We ran HSE06 hybrid DFT on clinopyroxene ZnSiO3 (space group C2/c) and found that its calculated minimum direct band gap is 5.70 eV and its calculated band gap including spin-orbit coupling is 5.55 eV.